Simulation summary

We ran PBEsol ΔSCF on r2SCAN+rVV10 geometries on a C atom (in C9H23Al2O2; bonded to 3 H and C; one of 4 alike) of the adsorbed product of the step O-SiMe3* + [AlMe2(OiPr)]2 → O-Al2Me3(OiPr)2* + SiMe4 (earlier: SiMe3(NMe2) binds at O-H and loses NMe2 as HNMe2) on α-cristobalite SiO2(101) with 4.9 single silanols per nm² (coverage 0.61 per nm²) (remark: not checked against measurements; the product may have lower forms) and found that its core-level C 1s binding-energy shift (relative to C bonded to 3 H and C in gaseous [AlMe2(OiPr)]2) is -0.34 eV.